Calculated properties

PBEsol ΔSCF on r²SCAN+rVV10 geometries predicts that a surface Cu atom (bonded to O, and to N of the adsorbate; 0.4 Å below the adsorbate-free surface's top heavy atom) beside reacted SiH3(NiPr2) (split into C6H16NSi (on Cu and O) and H (on Cu)) on clean (111) surface of Cu₂O (θ = 0.81 nm⁻²) (remark: its lab check passed, but had no case like this; another termination may be more stable; the surface is metastable, as it has a lower form; includes a rearrangement of the slab; other products may be lower; less sure for a transition metal in a compound) has a Cu 2p3/2 core-level shift with respect to the substrate line of 0.47 eV.